{"formula": "amorphous 2:1:2 indium-gallium-zinc oxide", "case": "In atom (bonded to 6 O; 3.89 Å from the defect) at an O vacancy holding two H (charge 0; as two H on metals; the missing O was bonded to 3 In and 1 Zn; nearest metals In at 2.0 Å, Zn at 2.1 Å, In at 2.2 Å, In at 2.3 Å and Zn at 3.6 Å)", "xc": "r2SCAN meta-GGA", "remark": "not checked against measurements; a learned potential made the glass; with the core hole its sign may differ", "In 1s XPS binding energy shift (initial-state approximation) referenced to the mean of all In sites in the defect-free film [eV]": -0.42, "change in the atom's initial-state In 1s binding energy on introducing the defect [eV]": -0.03}
{"formula": "a free-standing (001) film of 6 cation layers cut from antipolar orthorhombic (Pbca) Hf0.5Zr0.5O2", "case": "indexed on a 10.0 × 5.2 × 5.1 Å cell, Hf and Zr in alternate planes, bare, doped with 1 La for Hf and 1 interstitial H per 53 Å² cell, dopants in the second cation layer", "xc": "r²SCAN+rVV10", "remark": "this method missed its lab check; includes a rearrangement of a face with the dopants in the middle", "segregation energy E_seg relative to the centre of the film (negative if favourable) [eV per La]": -1.099}
{"formula": "Mn substituting for Si at the (114)[1-10] symmetric tilt grain boundary in C11b MoSi2", "case": "most stable site, one solute atom per 0.81 nm²", "xc": "r2SCAN meta-GGA", "d_min(Mn-Si) at the Mn solute [Å]": 2.21, "d_min(Mn-Mo) at the Mn solute [Å]": 2.58, "atoms-in-molecules (AIM) charge of the Mn solute atom [e]": 0.04, "Hirshfeld spin moment of the Mn solute [μ_B]": 2.30, "manganese solute atomic volume from Voronoi analysis [Å3]": 12.7}
{"formula": "pre-reaction complex of the gas-phase protolysis IrCl3 + N2H4 → Ir(NH2NH)Cl2 + HCl", "case": "triplet state", "xc": "PBE0-D3(BJ)//ωB97X-D3(BJ)", "remark": "not checked against measurements; strong spin-orbit coupling is left out", "relative enthalpy ΔH at 298 K (isolated reactants taken as zero) [kJ mol⁻¹]": -182.4}
{"formula": "beta-Ga2O3", "sg": "C2/m", "case": "Be on Ga's site next to Fe on Ga's site, charge -1, spin 5/2, on the Ga site with 4 O at a mean 1.84 Å and the Ga site with 6 O at a mean 2.00 Å, about C1 symmetry, nucleus: O with 1 Be at 1.69 Å, 1 Fe at 1.91 Å and 1 Ga at 1.93 Å, 1.91 Å from the atom with the most spin", "xc": "DD-PBE0 on HSE06 geometries", "a_iso(¹⁷O) [MHz]": -12.7, "anisotropic part b of the ¹⁷O hyperfine interaction (A∥ = a_iso + 2b) [MHz]": -2.55, "quadrupolar coupling constant χ of oxygen-17 [MHz]": 3.46, "Voronoi spin population of the atom [electrons]": 0.194}
{"formula": "a single Ni adatom on Rh(100)", "xc": "transition-state theory on PBEsol with r²SCAN+rVV10's prefactor", "remark": "the same calculation in r2SCAN+rVV10 missed its lab check on barriers; the prefactor is assumed, and may be tenfold off", "rate constant kex(25 °C) per path for exchange with a surface atom [s⁻¹]": 4.4e-11, "rate constant kex(100 °C) per path for exchange with a surface atom [s⁻¹]": 1.8e-06, "rate constant kex(250 °C) per path for exchange with a surface atom [s⁻¹]": 0.33, "rate constant kex(400 °C) per path for exchange with a surface atom [s⁻¹]": 270}
{"formula": "HfH(cyclo[CCHCHCHCH])CpCl adsorbed on Hf/N-terminated HfN(100)", "xc": "r²SCAN+rVV10//rev-vdW-DF2", "remark": "the same calculation in rev-vdW-DF2 missed its lab check", "formation energy ΔEf with respect to solid hafnium and gaseous CH4, HCl and H2 [eV]": 5.62}
{"formula": "corundum (Al2O3)", "case": "O interstitial neighboring a La atom occupying an Al lattice site, charge +1, spin 1/2, about C1 symmetry, nucleus: O with 1 O at 1.32 Å, 2 Al at 1.89 to 2.09 Å and 1 La at 2.61 Å, 1.32 Å from the atom with the most spin", "xc": "r²SCAN on HSE06 geometries", "remark": "in a test radical the isotropic part was over 25% off the all-electron value", "a_iso(¹⁷O) [MHz]": -36.7, "anisotropic part b of the ¹⁷O hyperfine interaction (A∥ = a_iso + 2b) [MHz]": -52.6}
{"formula": "clean Cu(111)", "case": "Co atom (bonded to 3 C and N, and to 3 Cu of the surface) of intact adsorbed Co(CO)3(NO), surface concentration Γ = 1.14 nm⁻²", "xc": "RPBE ΔSCF on r²SCAN+rVV10 geometries", "remark": "its lab check passed, but had no case like this; its calibration, in a metal, may not carry over; less sure for a transition metal in a compound", "Co 2p3/2 binding energy (referenced to the Fermi level, calibrated to one measured line) [eV]": 779.63}
{"formula": "the reaction BN(C(CH3)(NCH3))(CH3)* → Me-amd* + B* on Co(0001)", "case": "Me-amd: N,N'-dimethylacetamidinate", "xc": "r²SCAN+rVV10//rev-vdW-DF2", "remark": "the same calculation in rev-vdW-DF2 missed its lab check", "Ea from the adsorbed reactant [eV]": 1.78}
{"formula": "monoclinic ZrO2", "case": "Sc atom occupying a Zr lattice site, charge 0, spin 1/2, about C1 symmetry, nucleus: O with 2 Zr at 2.17 to 2.26 Å and 1 Sc at 2.20 Å, with the most spin", "xc": "PBEsol on HSE06 geometries", "remark": "a lower, rearranged state exists", "a_iso(¹⁷O) [MHz]": -18.4, "anisotropic part b of the ¹⁷O hyperfine interaction (A∥ = a_iso + 2b) [MHz]": -76.1, "quadrupolar coupling constant χ of oxygen-17 [MHz]": -8.29, "Voronoi spin population of the atom [electrons]": 0.527}
{"formula": "reaction CH3* → CH2* + H* on Si-terminated Mo3Si(110) precovered with 7.4 CH3 per nm²", "case": "1.35 nm² of surface per periodic cell", "xc": "optB88-vdW//rev-vdW-DF2", "remark": "not checked against measurements; the layer rearranges into a lower form than its reference; the layer has a lower arrangement that the search missed", "energy change of the surface reaction, each species adsorbed on its own [eV]": 0.48}
{"formula": "SiF4 adsorbed on bare GaAs(110)", "case": "coverage 0.74 per nm², intact", "xc": "ωB97M-V//r²SCAN+rVV10", "remark": "the same calculation in r2SCAN+rVV10 missed its lab check", "adsorption energy, defined as E(adsorbate/surface) − E(surface) − E(free adsorbate) [eV]": -0.41}
{"formula": "clean Ta(110)", "case": "Mo atom (bonded to 5 Cl, and to 4 Ta of the surface) of intact adsorbed MoCl5, surface concentration Γ = 0.81 nm⁻²", "xc": "RPBE ΔSCF on r²SCAN+rVV10 geometries", "remark": "its lab check passed, but had no case like this; its calibration, in a metal, may not carry over; at best metastable, as a reacted form is lower; less sure for a transition metal in a compound", "Mo 3d5/2 binding energy (referenced to the Fermi level, calibrated to one measured line) [eV]": 227.65}
{"formula": "AlN(10-10) surface with every topmost Al capped by one NH2 and every topmost N by one H", "case": "Cl atom (bonded to B; accepting an H bond from N; one of 2 alike) of intact adsorbed BCl3, surface concentration Γ = 1.08 nm⁻²", "xc": "HSE06 ΔSCF on r²SCAN+rVV10 geometries", "remark": "not checked against measurements", "Cl 2p3/2 XPS chemical shift referenced to the Cl atom bonded to B in the free BCl3 molecule [eV]": -3.52}
{"formula": "H2* → 2 H* on Al-terminated RuAl(100) with 14.9 Al atoms per nm² preadsorbed", "case": "1.07 nm² of surface per periodic cell", "xc": "r²SCAN+rVV10//rev-vdW-DF2", "remark": "the same calculation in rev-vdW-DF2 missed its lab check on clean surfaces' barriers; the layer is metastable", "Ea from the adsorbed reactant [eV]": 0.48, "reverse activation energy relative to the separately adsorbed products [eV]": 1.00, "energy of the activated complex relative to the reactant in the gas phase [eV]": 0.42, "transition-state destabilisation relative to the clean surface, both energies referenced to the gas (positive = less stable) [eV]": -0.38}
{"formula": "HfZrO4", "sg": "Pc", "case": "H interstitial neighboring a W atom occupying a Hf lattice site, polar orthorhombic phase, Hf and Zr in alternate (001) planes, charge -1, C1 symmetry, atom: the defect's H, with 1 W, 2 O and 1 Zr as neighbours", "xc": "r2SCAN meta-GGA", "on-site force constant along the stiffest axis (all other atoms fixed) [eV/Å²]": 13.4, "self-force constant along the middle principal axis with the rest of the lattice frozen [eV/Å²]": 8.01, "smallest eigenvalue of the on-site force-constant matrix with all other atoms held fixed [eV/Å²]": 3.00, "ΔZPE (H − D, harmonic approximation) [meV]": 77}
{"formula": "gaseous Pt(NH2)(acac)", "case": "name: (acetylacetonato)(amido)platinum", "xc": "ωB97M-V without VV10//ωB97X-D3(BJ)", "remark": "not checked against measurements", "mean electronic polarisability at zero frequency [Å3]": 18.4}
{"formula": "intermediate in the aqueous cleavage of the Si-Si bond of SiH(OSiH3)2-SiH3 (a cluster model of silicon's native oxide) by water (helped by H3PO4)", "case": "3 further explicit waters, etchant at 1 mol/L, associative path; at this point: adduct", "xc": "ωB97M-V/SMD//B3LYP-D4", "Si-Si WBO (bond to leaving group)": 0.91, "q_IAO(central Si) [e]": 1.20, "IAO-derived partial atomic charge on the Si being displaced [e]": 0.30}
{"formula": "amorphous 1:1:2 indium-gallium-zinc oxide", "case": "Zn atom (bonded to 5 O at 2.03 to 2.43 Å), melt-quench model no. 8, without defects", "xc": "LAK on r²SCAN geometries", "remark": "such values missed their lab check; a learned potential made the glass", "⁶⁷Zn NQCC (C_Q) [MHz]": 29.9}
{"formula": "GaP", "case": "Ga on the P site, charge +1, spin 3/2, about Td symmetry, nucleus: P with 4 Ga at 2.35 to 2.36 Å, 7.72 Å from the atom with the most spin, mean of 12 alike", "xc": "PBEsol on HSE06 geometries", "remark": "the ground state is unsure; the isotropic part lacks core polarization; in a test radical the isotropic part was over 25% off the all-electron value", "A_iso(³¹P) [MHz]": 7.48, "anisotropic part of the ³¹P hyperfine tensor, (A∥ − a_iso)/2 [MHz]": 2.19}
{"formula": "the reaction 2/3 ScSi(s) + SiH2I2(g) → 2/3 ScI3(s) + 5/3 Si(s) + H2(g)", "xc": "RPBE//rev-vdW-DF2", "remark": "not checked against measurements", "reaction energy (electronic) [eV]": -0.98, "ΔrG at 200 °C, pi = 1 bar for every gas [eV]": -0.69, "ΔrG at 300 °C, pi = 1 bar for every gas [eV]": -0.63, "ΔrG at 400 °C, pi = 1 bar for every gas [eV]": -0.58}
{"formula": "vacuum-separated HfO2 (110) slab containing 8 cation planes and constructed from the non-centrosymmetric orthorhombic structure (space group Pca2_1)", "case": "biaxially strained by +3%, bare surfaces, polar axis [001]", "xc": "r²SCAN on r²SCAN+rVV10 geometries", "remark": "not checked against measurements; it may have no barrier to the lower form; only metastable", "surface energy σ (mean of both faces, relative to the equally strained crystal) [J m-2]": 1.7, "relative energy (unstrained monoclinic P21/c bulk taken as zero) [meV per cation]": 629.4, "vacuum-level difference ΔE_vac between the two sides (absolute value) [eV]": 0.00}
{"formula": "amorphous 10:1:1 indium-gallium-zinc oxide", "case": "O atom (neighbours In at 2.04 Å (which has 5 O), In at 2.11 Å (5 O), In at 2.14 Å (5 O); 2.62 Å from the defect) at an O vacancy (charge +2; the missing O was bonded to 4 In; nearest metals In at 2.1 Å, In at 2.4 Å, In at 2.4 Å, In at 2.7 Å and In at 3.6 Å)", "xc": "LAK on r²SCAN geometries", "remark": "such values missed their lab check; a learned potential made the glass", "electric quadrupole coupling constant C_Q of the O-17 nucleus [MHz]": 3.76, "electric-field-gradient (EFG) asymmetry η": 0.89}
{"formula": "CH3Cl* → CH3* + Cl* on the Al-terminated Ni2Al3(10-11) surface", "xc": "rev-vdW-DF2", "remark": "not checked against measurements", "energy change of the surface reaction, each species adsorbed on its own [eV]": -2.64}
{"formula": "(001)-(2×1) surface of Ge0.875Sn0.125 strained to germanium (−1.9%), hydrogen-terminated away from the reaction site", "case": "reaction SiH2Cl2(g) → SiH2Cl* + Cl* (dissociative adsorption) at the two atoms of one dimer (bare Ge and bare Ge), cell cross-section 2.56 nm² parallel to the surface", "xc": "r²SCAN+rVV10", "remark": "this method missed its lab check on barriers; one random arrangement of the alloy", "activation energy with respect to the adsorbed reactant [eV]": 0.47, "transition-state energy relative to the separated reactants [eV]": 0.02, "ΔE‡_rev [eV]": 1.58, "overall kinetic barrier (largest cumulative energy climb between any state and a later one) [eV]": 0.47}
{"formula": "clean Mo(110)", "case": "surface Mo atom (bonded to 10 Mo, and to O of the adsorbate; 0.2 Å above the adsorbate-free surface's top heavy atom; one of 3 alike) beside intact adsorbed Hf(OtBu)4, surface concentration Γ = 0.65 nm⁻²", "xc": "r²SCAN ΔSCF on r²SCAN+rVV10 geometries", "remark": "its lab check passed, but had no case like this", "Mo 3d5/2 binding energy (referenced to the Fermi level, calibrated to one measured line) [eV]": 227.95, "XPS chemical shift of Mo 3d5/2 from the substrate component [eV]": 0.06, "initial-state contribution to the Mo 3d5/2 core-level shift relative to the substrate peak [eV]": 0.23, "final-state term of ΔEB(Mo 3d5/2) relative to the substrate peak [eV]": -0.17}
{"formula": "α-cristobalite SiO2(101) with 4.9 single silanols per nm²", "case": "band of the rock of CH3 bonded to C (mixed with the twist of CH2 bonded to C and Zn; 2 modes per cell) at the reacting site after the step Hf-O-H* + ZnEt2 → Hf-O-ZnEt* + C2H6 (earlier: HfCl4 binds at O-H and loses Cl as HCl, then H2O replaces the grafted group's Cl with OH, releasing HCl (three times)), 1.6 nm² cell", "xc": "DFT (PBEsol)", "remark": "not checked against measurements; another conformer than in r2SCAN+rVV10; the product may have lower forms", "IR band intensity per simulation cell (electric field along the surface normal) [km/mol]": 17}
{"formula": "reactant-side complex (gas-phase ligand exchange, Hf(CH3O)2(CH3)2 + Al(CH3)3 → Hf(CH3O)(CH3)3 + Al(CH3O)(CH3)2)", "case": "S = 0", "xc": "r²SCAN-D4//ωB97X-D3(BJ)", "remark": "not checked against measurements", "relative enthalpy ΔH at 298 K (isolated reactants taken as zero) [kJ mol⁻¹]": -82.9}
{"formula": "a-In-Zn-O (cation ratio In:Zn = 1:3)", "case": "O atom (of a hydroxyl; neighbours Zn at 2.07 Å (which has 5 O), Zn at 2.17 Å (4 O), In at 2.21 Å (5 O); H at 0.982 Å; 0.98 Å from the defect) at interstitial H (charge -1; as a hydroxyl; nearest metals In at 2.4 Å, In at 2.5 Å, Zn at 2.6 Å, Zn at 2.8 Å and In at 3.0 Å)", "xc": "HSE06 on r²SCAN geometries", "remark": "such values missed their lab check; a learned potential made the glass; it may ionize in a larger cell; metals trap two of the electrons, and in HSE06 such forms are almost never as stable as charge +1", "electric quadrupole coupling constant C_Q of the O-17 nucleus [MHz]": -5.98, "electric-field-gradient (EFG) asymmetry η": 0.65}
{"formula": "Si3H8* → SiH3SiHSiH3* + H* on tetragonal WSi2(112), Si-terminated, 4.0 N(CH3)2 nm⁻² precoverage", "case": "1.24 nm² of surface per periodic cell", "xc": "harmonic transition-state theory on RPBE//rev-vdW-DF2", "remark": "the reactant is unbound in this method, so this means little", "log10 of the forward rate constant in s⁻¹ at 200 °C": -13.3, "log10 of the forward rate constant in s⁻¹ at 300 °C": -9.2, "log10 of the forward rate constant in s⁻¹ at 400 °C": -6.2}
{"formula": "p(2×2)-O/Ir(111) (0.25 ML, fcc hollow)", "case": "Cl atom (bonded to W, and to Ir of the surface; Cl-W 2.58 Å, Cl-surface Ir 2.40 Å) of intact adsorbed WOCl4, surface concentration Γ = 0.98 nm⁻²", "xc": "r²SCAN ΔSCF on r²SCAN+rVV10 geometries", "remark": "its lab check passed, but had no case like this; partly dissociated, with a bond stretched by over 18%; at best metastable, as a reacted form is lower; a bond of the surface opens", "Cl 2p3/2 binding energy (referenced to the Fermi level, calibrated to one measured line) [eV]": 197.99}